At the r2SCAN meta-GGA level, the (101) surface of AgNi2O4 (space group P2/m) shows a surface energy per unit area of 0.47 J/m^2.
At the r2SCAN meta-GGA level, Li2MgZn2Sn2S8 (space group P-4) shows a volume of 22.2 A^3/atom.
At the r2SCAN meta-GGA level, the (1-10) face of TlMg3Zn8Te12 (space group P1) shows a surface energy per unit area of 0.28 J/m^2.
According to HSE06, as a correction to r²SCAN+rVV10, the (001) face of Cd2(SH)SBr (space group P21/m) has a HSE06 ionization potential of the most stable surface of 7.53 eV and a HSE06 electron affinity of 4.58 eV.
At the HSE06 hybrid DFT level, LiSr2IrO6 (space group I4/m) shows a calculated smallest direct gap of 0.59 eV.
At the DFT-LDA level, NdCu4P2 (space group Pnnm) shows a calculated density of 7.86 g/cm³ and a density of states at the Fermi level of 0.18 per eV per atom.
At the r2SCAN meta-GGA level, TlCaB5O10 (space group P21/c) shows a ΔH_f of -2.47 eV atom⁻¹.
At the r2SCAN meta-GGA level, TiW2Au (space group P4/nmm) shows a calculated density of 15.76 g/cm³, an energy relative to competing phases of 9 meV/atom, a cohesive energy of 6.24 eV atom⁻¹ and a density of states at the Fermi level of 0.30 per eV per atom.
At the r²SCAN+rVV10 level, CaGa2Sb2 (space group R-3m) shows a ΔH_f of -0.54 eV atom⁻¹.
At the r2SCAN meta-GGA level, ThZrMn18Co20 (space group I4/m) shows a largest atom-resolved magnetic moment of 3.23 Bohr magnetons, a saturation magnetization of 1.91 T, a Fermi-level spin polarization magnitude of 98 % and an energy gain of the FM state over the most stable alternative spin configuration of 47 meV per magnetic atom.
At the r2SCAN meta-GGA level, RbNaLiTlF6 (space group P21/c) shows a ΔH_f of -2.62 eV atom⁻¹.
At the r2SCAN meta-GGA level, FeNiIn (space group F-43m) shows a ΔH_f of 0.15 eV atom⁻¹.
According to r2SCAN meta-GGA, W15Tc (space group Pm-3m) has a volume of 15.8 A^3/atom.
At the r²SCAN+rVV10 level, TlSiTe2 (space group P-421c) shows a calculated density of 6.15 g/cm³, an energy relative to competing phases of 47 meV/atom and a cohesive energy of 3.22 eV atom⁻¹.
According to r2SCAN meta-GGA, the (010) face of HfCu6Ga2Al2Ge2 (space group Immm) (remark: on the HfGa2Ge2 side of (010), with the saddle 0.18 eV below the gas) has a r2SCAN NH3(g) dissociative chemisorption barrier of 0.00 eV.
At the an optimally tuned hybrid (PBE-based, with a spin-orbit correction) level, Al4Sb2Te2Se (space group Cc) shows a calculated difference between the minimum direct gap and the fundamental gap with the optimally tuned hybrid functional of 0.11 eV.
According to r2SCAN meta-GGA, ScTaO4 (space group I-4m2) has a shear modulus of 58 GPa and a Young's modulus (Y) of 157 GPa.
According to G0W0 from r²SCAN, Al2VO4(PO4) (space group C2) has a smallest direct energy gap from single-shot GW with r²SCAN orbitals and eigenvalues of 7.33 eV and an energy difference between the lowest direct and fundamental quasiparticle gaps (G₀W₀, r²SCAN starting point) of 0.09 eV.
At the r²SCANh level, Cs3NaCu2Te2S (space group Cmcm) shows a ΔH_f of -0.88 eV atom⁻¹.
At the r²SCAN+rVV10 level, CaSnTe2 (space group R-3m) shows a volume of 32.1 A^3/atom.
According to r²SCAN+rVV10, SrGeOSe2 (space group P212121) has a bulk modulus B_0 of 33 GPa.
According to r²SCAN+rVV10, IrAsSe (space group Pca21) has a ΔH_f of -0.63 eV atom⁻¹.
At the a hydrogen-like model (on r²SCAN's band mass) level, an interstitial H atom in Ca3SnO (space group P63/mmc) (remark: a hydrogen-like estimate) shows an acceptor level above the VBM of 0.01 eV and a depth ΔE of the deepest defect level from the closer of E_c and E_v of 0.01 eV.
According to r²SCAN+rVV10, the (100) face of IrOsSbTeS2 (space group Pca21) has a surface energy per unit area of 1.47 J/m^2.